Simulation summary

Cd2SnSSe2 (P3m1), Ga substituting for Cd (next to 6 Se), 25% Ga by DFT (LDA) => density of states N(E) averaged over approximately EF ± 0.4 eV 0.204 states/eV per atom